Computed values

binary-encounter-Bethe (BEB) theory on Hartree-Fock orbitals with an ωB97M-V threshold predicts that gaseous PtCl (name: platinum monochloride) (remark: not checked against measurements; Hartree-Fock's electronic state may differ from DFT's) has a total electron-impact ionization cross section at 10 eV of 0.0810 Å², a total electron-impact ionization cross section at 12 eV of 0.735 Å², a total electron-impact ionization cross section at 15 eV of 2.20 Å², a total electron-impact ionization cross section at 20 eV of 4.60 Å², a total electron-impact ionization cross section at 30 eV of 7.47 Å² and a total electron-impact ionization cross section at 50 eV of 9.64 Å².
HSE06 gives interstitial O₂ in a-InGaZnO with In:Ga:Zn = 5:1:3 (site next to a void, relaxing at q = 0 to triplet O₂ with no O–metal bonds) (remark: a learned potential made the glass; not checked against measurements, and a related check on crystals missed; one site in one model) an acceptor level (0/-) below Ec of 0.40 eV.
one-shot HSE06 on r2SCAN+rVV10 orbitals and geometries gives a substrate-free Hf₀.₅Zr₀.₅O₂ film with a thickness of 5 cation layers, cut parallel to the (111) plane of the polar Pca21 crystal (polar axis c, Hf and Zr in alternate planes, in-plane lattice relaxed, with areas as cut, bare) (remark: this method missed its lab check; the k-mesh can miss a band edge) an ionization energy from the bulk VBM at the positive polar surface of 6.98 eV and an ionization energy from the bulk VBM at the negative polar surface of 9.08 eV.
scalar-relativistic MP2 predicts that the Cr–Zr pair (neutral atoms, isolated) (lowest-energy electronic solution found, head-on encounter, energy as ECM) (remark: not checked against measurements; far from CCSD(T), as second order isn't enough) has a minimum interatomic separation R_min in a collision at 1 eV of 1.424 Å, a minimum interatomic separation R_min in a collision at 3 eV of 1.399 Å, a minimum interatomic separation R_min in a collision at 10 eV of 1.327 Å and a minimum interatomic separation R_min in a collision at 30 eV of 1.197 Å.
a collision-limit estimate on PBE0-D3(BJ) gives the gas-phase reaction Sn(NMe2)(OiPr)3 → Sn(NMe2)(OiPr)2 + OiPr (remark: not checked against measurements) a log10(k∞,max/s⁻¹) at 200 °C of -10.4, a log10(k∞,max/s⁻¹) at 300 °C of -4.8 and a log10(k∞,max/s⁻¹) at 400 °C of -0.8.
r2SCAN + a Boltzmann size-effect model predicts that CsCl-type MgRh [Pm3̄m] (orientation-averaged, single crystal, diffuse surface scattering (p = 0)) (remark: not checked against measurements; its bulk resistivity comes from a calculation that missed its lab check) has a square-wire resistivity at 295 K and 5 nm linewidth of 19.4 micro-ohm cm, a square-wire resistivity at 295 K and 10 nm linewidth of 11.8 micro-ohm cm, a square-wire resistivity at 295 K and 20 nm linewidth of 7.92 micro-ohm cm and a square-wire resistivity at 295 K and 50 nm linewidth of 5.59 micro-ohm cm.
ωB97M-V//PBE0-D3(BJ) predicts that the gas-phase reaction SbMe2(OEt) → SbMe2 + OEt (remark: not checked against measurements) has an enthalpy of bond dissociation at 298 K of 285.8 kJ mol⁻¹, a reaction free energy at 298 K and 1 bar of 232 kJ mol⁻¹, a reaction free energy at 500 K and 1 bar of 193 kJ mol⁻¹ and a reaction free energy at 700 K and 1 bar of 155 kJ mol⁻¹.
harmonic transition-state theory on rev-vdW-DF2 gives the O-transfer step from adsorbed HCOOH to the Ru(101̄1) surface, HCOOH* → CHOH* + O* (remark: this method missed its lab check on barriers) a lg(k_fwd/s⁻¹) at 200 °C of 7.7, a lg(k_fwd/s⁻¹) at 300 °C of 8.8, a lg(k_fwd/s⁻¹) at 400 °C of 9.5, a log10 of the backward rate constant in site⁻¹ s⁻¹ at 300 °C and unit coverages of 1.9 and a log10 of the reactive sticking coefficient at 300 °C of -0.3.
RPBE at r2SCAN's lattice predicts that C substituting for O (CO) in alpha-Al₂O₃ [R3̄c] (charge state -1, C2 symmetry) has an interatomic distance d_C–Al from the defect C, averaged over 2 adjacent Al atoms of 1.875 Å.
r2SCAN predicts that W on In's site next to a vacancy of In in InGaZnO4 [P2/m] (with its cations ordered, in its lowest form at each charge) (remark: not checked against measurements) has a donor level (+/0) above Ev of 0.07 eV, a ∂(ε(+1/0) − E_VBM)/∂P of -3 meV/GPa and a pressure coefficient of the depth of the (+1/0) charge transition level below the conduction band edge of 23 meV/GPa.
r2SCAN gives an In atom (bonded to 6 O; 3.87 Å from the defect) at an O vacancy holding two H (charge 0; as two H on metals; the missing O was bonded to 2 Ga and 1 Zn; nearest metals Ga at 1.9 Å, Zn at 1.9 Å, Ga at 2.2 Å, Ga at 2.8 Å and In at 3.6 Å) in amorphous phase of In-Ga-Zn-O with 2:1:1 cation stoichiometry (remark: not checked against measurements; a learned potential made the glass; includes a lasting rearrangement of the glass; with the core hole its sign may differ) an initial-state contribution to the In 1s binding energy shift from the average over In atoms in the defect-free film of -0.45 eV and an initial-state In 1s core-level binding energy shift relative to the same atom in the defect-free structure of 0.04 eV.
transition-state theory on rev-vdW-DF2//r2SCAN+rVV10 gives the reaction Zr(NMe2)4 → C8H23N4Zr* + H* (by C-H scission; Zr(NMe2)4 = tetrakis(dimethylamido)zirconium) at a full inhibitor layer of acetylacetone (enol) (bound by Hacac → C5H7O2* + ½ H2; 2.7 per nm²) on clean tungsten (110) surface (1.48 nm² surface unit cell, gas-phase pressure of 10 Pa) (remark: not checked against measurements; an unconfirmed saddle; with estimated vibrations) an Arrhenius activation energy referenced to the adsorbed state at 250 °C of 1.80 eV, a log10 k_fwd (k_fwd in s⁻¹, adsorbed reactant) at 250 °C of -9.4 and a log10 γ (γ = reaction probability per collision) at 250 °C of -23.2.
r2SCAN+rVV10 predicts that Pt_2 cluster adsorbed on Ta(110) (most stable horizontal arrangement) has a shortest Pt-Pt internuclear distance in the cluster of 2.95 Å, a distance to the nearest surface Ta atom of 2.53 Å, a net Bader charge of the cluster of -1.99 e, a net spin magnetisation of the cluster by Hirshfeld partitioning of 0.0 μ_B and a metal–support adhesion energy of the whole cluster, with the free cluster held in its adsorbed shape (positive if bound) of 13.09 eV.
HSE06 gives the Si self-interstitial (Siᵢ) in low quartz (SiO₂) (overall spin moment 1 μB when the defect charge is +3, 0 μB when it is +2) (remark: one charge is never the lowest (negative U); an unsure charge correction; such energies were too low in their lab check) a photon energy of vertical emission on electron capture at charge +3, if radiative of 4.52 eV and a vertical absorption energy for exciting a valence band electron to the defect at charge +3 of 3.30 eV.
HSE06 on r2SCAN geometries predicts that an In atom (with a share of the trapped electrons; neighbours O at 2.16, 2.20, 2.30 and 2.37 Å; nearest metal In at 2.81 Å; 4.07 Å from the defect) at interstitial H (charge -1; as a hydroxyl; nearest metals In at 2.6 Å, In at 2.7 Å, In at 3.0 Å, In at 3.0 Å and In at 3.1 Å) in amorphous phase of In-Ga-Zn-O with 3:1:2 cation stoichiometry (remark: such values missed their lab check, which had only other elements; a learned potential made the glass; the structure isn't a minimum in HSE06; it may ionize in a larger cell; metals trap two of the electrons, and in HSE06 such forms are almost never as stable as charge +1; includes a lasting rearrangement of the glass) has a ¹¹⁵In NQCC (C_Q) of 279 MHz and a quadrupolar asymmetry parameter ηQ of 0.83.
scalar-relativistic Hartree-Fock gives the Zn–Ba pair (neutral atoms, isolated) (lowest electronic state found, relative to the separated-atom limit) (remark: not checked against measurements) an interaction energy ΔE_int at 0.3 Å of 9917.3 eV, an interaction energy ΔE_int at 0.35 Å of 6696.2 eV, an interaction energy ΔE_int at 0.4 Å of 4688.9 eV, an interaction energy ΔE_int at 0.45 Å of 3289.9 eV, an interaction energy ΔE_int at 0.5 Å of 2364.9 eV and an interaction energy ΔE_int at 0.6 Å of 1321.5 eV.